HSE06 (partly with r2SCAN force constants) + T-matrix and Boltzmann transport predicts that Cu on C's site in 3C-SiC (space group F-43m) (charge +3, Cu relaxed off the site, like an interstitial beside a vacancy, no free-carrier scattering) (remark: the same calculation in r2SCAN missed its lab check on dopants that give free carriers; the defect's scattering is probably a little low; may not be converged in the phonon mesh; rough, as it's largely extrapolated to long waves; from a small supercell, whose images affect the defect strongly) has a lattice thermal conductivity κ_L (300 K, 1e21 defects/cm³) of 64.3 W/m·K.
HSE06 (partly with r2SCAN force constants) + T-matrix and Boltzmann transport predicts that interstitial cobalt (Coᵢ) in diamond (carbon) (q = -1, without phonon-carrier scattering) (remark: the same calculation in r2SCAN missed its lab check on dopants that give free carriers; from a small supercell, whose images affect the defect strongly) has a lattice thermal conductivity κ_L (300 K, 1e17 defects/cm³) of 2580 W/m·K, a lattice thermal conductivity (LTC) with 1 × 10^18 defects/cm^3 at room temperature of 2330 W/m·K, a lattice thermal conductivity κ_l (300 K, 1e19 defects/cm³) of 1410 W/m·K and a κ_latt(300 K) at a defect concentration of 1×10²⁰ cm⁻³ of 442 W/m·K.
r2SCAN + T-matrix and Boltzmann transport gives Pt on Al's site in wurtzite AlN (space group P63mc) (charge -3, Pt relaxed off the site, no free-carrier scattering, 1e20 defects/cm³, averaged over directions) (remark: this method missed its lab check on dopants that give free carriers; the defect's scattering is probably a little low) a κ_L (300 K, boundary MFP 20 nm) of 23.9 W/m·K, a κ_L (300 K, boundary MFP 100 nm) of 42.4 W/m·K and a κ_L (300 K, boundary MFP 1000 nm) of 56.8 W/m·K.
PBEsol (partly with r2SCAN force constants) + T-matrix and Boltzmann transport predicts that arsenic on the oxygen site (As_O) in α-aluminium oxide (charge state -1, free-carrier scattering neglected, defect concentration 1 × 10²⁰ cm⁻³, directionally averaged) (remark: the same calculation in r2SCAN missed its lab check on dopants that give free carriers; the defect's scattering is probably a little low) has a κ_L (300 K, boundary MFP 20 nm) of 9.41 W/m·K, a κ_L (300 K, boundary MFP 100 nm) of 13.8 W/m·K and a κ_L (300 K, boundary MFP 1000 nm) of 19.5 W/m·K.